compound, space group, case, functional, remark, result
uncovered (110) face of tungsten, -, "band of the symmetric W-C stretch of C bonded to Mo, O and three W (mixed with the skeletal bend at C bonded to Mo, O and three W; the higher in wavenumber of 2 such; one mode per cell) at the reacting site after the step Mo(CO)6 → Mo(CO)5* + CO*, cell covering 1.1 square nanometres", r2SCAN+rVV10, such values missed their lab check in r2SCAN+rVV10; the product may have lower forms, harmonic frequency 583 1/cm
C-type yttria, -, "vanadium substitutional on yttrium, 6-coordinate Y site, mean Y–O bond length 2.28 Å, spin-only moments 1 μB (charge +1) and 2 μB (charge 0)", r2SCAN, such energies were too low in their lab check, classical (Franck-Condon) emission energy for radiative electron capture at charge +1 1.36 eV; vertical electron photoionization energy of the defect in charge state 0 3.49 eV
rutile SnO2, P42/mnm, "Os on Sn's site, net spin 3 μB at charge +1 and 2 μB at charge 0", HISS, this method missed its lab check, ε(1+/0) − E_v 2.63 eV; E_c − ε(1+/0) 1.42 eV
gallium nitride, -, "B_Ga-Li_Ga, net spin moment: 1 μB for charge +1, 0 μB for charge 0, metastable defect configuration for charge +1", DD-r2SCAN, the same atoms are lower as another defect; from an extrapolated curve; such values missed their lab check, "relaxation energy in charge state +1, from the equilibrium geometry of charge state 0 0.62 eV; S_HR in charge state +1, from the geometry of charge state 0 15"